{"compound": "monoclinic Ca7MgSSeTe6", "space_group": "Pm", "method": "PBEsol", "remark": "doubtful: the cell and its end members may not have kept one structure", "formation energy referenced to the Pm phases of Mg8SeSTe6 and Ca8SeSTe6 [meV/atom]": -1.773}